First-principles data

With ωB97M-V//ωB97X-D3(BJ), we obtain for the gas-phase electron-impact dissociative ionization e + RuOCl4 → RuCl4⁺ + O + 2e (remark: not checked against measurements; unsure, as CCSD(T) disagrees) a thermodynamic threshold energy at 0 K of 12.73 eV.
Calculations on the gas-phase DEA channel Ga(AsH3) + e⁻ → Ga⁻ + AsH3 with PBE0-D3(BJ)//ωB97X-D3(BJ) (remark: not checked against measurements; an atom's spin-orbit lowering may be too small) yield a thermodynamic threshold energy at 0 K of -0.08 eV.